DFT results

r²SCAN+U predicts that Ruddlesden–Popper Sr2FeO3F has a shear modulus of 51 GPa and a Young's modulus of 133 GPa.
r²SCAN+rVV10, harmonic gives CaB12 (Fm-3m) a lowest optical phonon at Γ (negative if imaginary) by r2SCAN of -167 cm⁻¹, a highest phonon at Γ without the LO shift by r2SCAN of 1049 cm⁻¹, a lowest phonon among the waves that double the cell (negative if imaginary) by r2SCAN of -137 cm⁻¹, a most imaginary phonon (negative, or 0 if there is none) by r2SCAN of -167 cm⁻¹ and a top of the phonon spectrum by r2SCAN of 1049 cm⁻¹.
HSE06 with spin-orbit coupling predicts that Ti8O13 (R-3) has a calculated band gap of 0.5 eV.
RPBE predicts that the (101) surface of FeSn2 (I4/mcm) (slab: large) has an adsorption energy of OH by RPBE of 0.13 eV.